Simulation summary

Calculations on a N-for-O substitution complexed with a H interstitial defect in zircon-type hafnium(IV) silicate (charge +2, atom: O with 1 N at 1.51 Å, 1 Si at 1.75 Å and 2 Hf at 2.42 to 2.43 Å, 1.5 Å from the defect) with HSE06 ΔSCF on r2SCAN geometries (remark: such values missed their lab check) yield a binding-energy shift of the O 1s photoemission peak from its position in the defect-free material of 3.49 eV.

With HSE06, we obtain for As-vacancy-assisted migration of As-site S in gallium monoarsenide (path: the lowest for long-range travel, charge -2) (remark: a rival form or path lies close; the same calculation in r2SCAN missed its lab check) a volume of migration, defined as +∂E_m/∂p of -11.4 Å3, a lowest slope of migration energy vs. tensile biaxial strain in the (001) plane among hop orientations of -28 meV/%, a biaxial strain sensitivity of the activation energy for migration, (001) plane, tension positive, signed maximum over orientations of 131 meV/%, a min. dE_m/dε over orientations (uniaxial stress ∥ [110], tensile ε > 0) of -97 meV/% and a largest (most positive) strain coefficient of the migration energy among orientations, under uniaxial tension along [110] of 162 meV/%.

Calculations on a surface Zr atom (bonded to 6 O, and to Cl of the adsorbate; 1.3 Å below the adsorbate-free surface's top heavy atom; one of 4 alike) beside reacted SiMeCl3 (split into CH3Cl2Si (on O and Zr) and Cl (on Zr)) on bare monoclinic ZrO2(-111) (coverage 0.75 per nm²) with PBEsol ΔSCF on r2SCAN+rVV10 geometries (remark: its lab check passed, but had no case like this; its calibration, in a metal, may not carry over; other products may be lower; less sure for a transition metal in a compound) yield a Zr 3d5/2 BE (vs. E_vac of the adsorbate-free surface, one-point calibration to experiment) of 186.49 eV.

With HSE06 on HSE06+D3(BJ) geometries, we obtain for an O atom (bonded to 1 H at 0.97 Å and 2 Al at 1.78 to 2.04 Å; 0.0 Å from the defect's centre; 1.7 Å into the amorphous Al2O3 from the interface) at an O dangling bond (backed by one Al) (charge -1; 1.7 Å into the amorphous Al2O3 from the interface) in a stack of a-Al2O3-coated WSe2 monolayer (remark: one small model of the interface; includes a wider rearrangement of the stack; a bond of the stack has broken; the defect has rebonded away from its first site) a ground-state intrinsic atomic orbital (IAO) charge on the oxygen atom of -0.80 e.

With optB88-vdW//rev-vdW-DF2, we obtain for the reaction H2O2* → 2 OH* on Rh(111) precovered with 1.9 (MeCp) per nm² (1.57 nm² cell) (remark: the same calculation in rev-vdW-DF2 missed its lab check on clean surfaces' barriers; the clean surface's value is doubtful; the clean surface's cell may differ in width) a coverage-induced shift of the transition-state energy from its clean-surface value, both relative to the gas phase of -0.12 eV.

With r2SCAN on HSE06 geometries, we obtain for a Ca-for-Al substitution complexed with a F-for-O substitution in alpha-aluminum(III) oxide (space group R-3c) (charge +1, spin 1/2, about C1 symmetry, nucleus: Al with 6 O at 1.80 to 2.03 Å, 2.0 Å from the atom with the most spin) (remark: the isotropic part lacks core polarization) a ²⁷Al isotropic hyperfine coupling constant of -12.4 MHz and an axial part b of the aluminum-27 hyperfine interaction (A∥ = A_iso + 2b) of -0.53 MHz.

Calculations on the reaction O-AlMe2* + H2O2 → O-AlMe(OOH)* + CH4 (co-reactant's ligand exchange; following O-H* + AlMe3 → O-AlMe2* + CH4; the grafted Al is bonded to one O and one OH of the surface) on α-cristobalite SiO2(101) slab with 4.9 single Si–OH groups per square nanometer of surface (A_cell = 1.63 nm²) with HSE06-D3(BJ)//r2SCAN+rVV10 with a ωB97M-V cluster correction (remark: not checked against measurements; includes a rearrangement after desorption) yield a volatile by-product desorption energy of -0.15 eV.

With ωB97X-D3(BJ), we obtain for the gas-phase abstraction Ir(acac)(cod) + CH3 → Ir(cyclo[CH2CH2CHCHCH2CHCHCH])(acac) + CH4 (acac: acetylacetonate, cod: 1,5-cyclooctadiene) an entropy change of the reaction at 298 K and 1 bar of 6.6 J/(mol K) and a ΔZPVE from reactants to products of 2.3 kJ mol⁻¹.